When the reaction Hacac* → acac* + H* on Al/Co-terminated CoAl(110) (Hacac: acetylacetone (enol), acac: acetylacetonate) is calculated with harmonic transition-state theory on optB88-vdW//rev-vdW-DF2 (remark: the same calculation in rev-vdW-DF2 missed its lab check on barriers), the log10 of the forward rate constant in s⁻¹ at 200 °C is 11.9, the log10 of the forward rate constant in s⁻¹ at 300 °C is 12.1, the log10 of the forward rate constant in s⁻¹ at 400 °C is 12.3, the log10 of the reverse rate coefficient in s⁻¹ per surface site at 300 °C, for unit coverages of the reacting species is 2.0 and the base-10 logarithm of the reactive sticking coefficient at 300 °C is 0.0.